Computed values

When the (001) surface of rock-salt ZrN (Fm-3m) (13.7 Å film) is calculated with DFT (r2SCAN), the surface energy is 1.5 J/m². We ran DFT-PBE on a (101)-oriented surface of RhPb₂ (I4/mcm) (4.4 Å film) (remark: doubtful: it includes the strain energy of another functional's geometry) and found that its surface energy is 0.6 J/m². We ran DFT (r2SCAN) on a (001)-oriented surface of bcc indium (17.1 Å film) (remark: doubtful: it includes the strain energy of another functional's geometry) and found that its surface energy is 0.4 J/m². In the lab, In (I4/mmm) shows a mean surface energy of 0.674 J/m² (high temperature, near melting point). We ran PBEsol+U on a (100)-oriented surface of CoNbO₄ (C2/m) (11.5 Å film) (remark: doubtful: it includes the strain energy of another functional's geometry) and found that its surface energy is 1.6 J/m². We ran PBE+D3(BJ) on a (112̄0)-oriented surface of ordered Cd₀.₅Hg₀.₅S (P3m1) (4.2 Å film) and found that its surface energy is 0.4 J/m². When a (101̄0)-oriented surface of Na₂LiF₃ (P3̄m1) (11.0 Å film) is calculated with DFT-PBE, the surface energy is 0.6 J/m². When a (100)-oriented surface of HfNiSi₂ (Pmn2₁) (5.8 Å film) is calculated with DFT-PBE, the surface energy is 1.4 J/m². We ran DFT (r2SCAN) on a (001)-oriented surface of indium arsenide (Pa3̄) (3.8 Å film) and found that its surface energy is 0.3 J/m². Experiment gives InAs (F-43m) a surface energy of 0.43 J/m² (single crystal, (110) face, indentation).